Calculated properties

With GGA-PBE, we obtain for HgZnSeTe [#160] (ε_[0001] = -2%, uniaxial) (remark: without LO-TO splitting) a top zone-centre optical mode of 200 cm^-1.

With revPBE+D3(BJ), we obtain for LiF2H [R-3m] (+2% biaxial strain in the (0001) plane) an E_strain of 1.640 meV per atom and an average in-plane stress (σ_xx + σ_yy)/2 (tensile > 0) of 1.424 GPa.